Calculated properties

Within GFN1-xTB (tight binding), β-Si3N4 (P63/m) (+2% biaxial strain in the (0001) plane) is found to have a theoretical band gap E_g of 4.4 eV. In experiments on unstrained Si3N4 (amorphous), the band gap is 5.0 eV (approximate value).
GaVO4 (gallium vanadate) (I-4m2, no. 119) was studied in PBE0, where its theoretical band gap E_g equals 2.2 eV.
Within PBE+D3(BJ), In5Sb4Bi (R3m, no. 160) (+1.6% biaxial strain in the (0001) plane) (remark: doubtful: so small a gap may close between the k-points) is found to have a theoretical band gap E_g of 0.0 eV.
Within GGA-PBE, Sn4CuAg11 (Fmm2, no. 42) is found to have a theoretical band gap E_g of 0.0 eV.
CoFeSi4 (P4/mmm, no. 123) was studied in revPBE, where its theoretical band gap E_g equals 0.0 eV.
A nanosheet of Zn2PBr was studied in HSE06@PBE, where its theoretical band gap E_g equals 1.2 eV.
Within GW (G₀W₀@PBE), SnSiO4 (Cmmm) (-1.6% uniaxial strain along [100]) is found to have a theoretical band gap E_g of 4.3 eV.
Within HSE06@PBE, ordered In0.25Ga0.25Al0.5N (I-4, no. 82) (at 10 GPa) is found to have a theoretical band gap E_g of 3.6 eV.
Within vdW-DF-C09, ordered Hf0.5Ti0.5Ge (Cmmm, no. 65) (+1.5% uniaxial strain along [010]) is found to have a theoretical band gap E_g of 0.0 eV.
Within DFT-LDA, GaSnGe2 (Pmm2, no. 25) (on the lattice of SnSiGe2) is found to have a theoretical band gap E_g of 0.0 eV.
villiaumite (sodium fluoride) was studied in GW (G₀W₀@PBE), where its theoretical band gap E_g equals 10.4 eV. Experiment gives it a band gap of 12.0 eV (NaCl structure, approximate value).
Within HSE06@PBE, cubic LaAlO3 (Pm-3m) (-1.5% uniaxial strain along [111]) is found to have a theoretical band gap E_g of 5.2 eV. When unstrained LaAlO3 (perovskite) is measured, the band gap is 5.6 eV (d-state bandgap).
Within GGA-PBE, HfTi3O8 (C2/m) (-1.6% uniaxial strain along [001]) is found to have a theoretical band gap E_g of 1.9 eV.
YScO3 (yttrium scandate) (R32, no. 155) was studied in GW (G₀W₀@PBE), where its theoretical band gap E_g equals 6.4 eV. Measurements on YScO3 (phase not stated) find a band gap of 5.8 eV (film, co-sputtered on Ge).
IrLaKO4 (I4mm, no. 107) (+1.5% biaxial strain in the (110) plane) was studied in r²SCAN+rVV10, where its theoretical band gap E_g equals 0.0 eV.
Within PBE0, Pb2HfTiO6 (Amm2) is found to have a theoretical band gap E_g of 4.3 eV.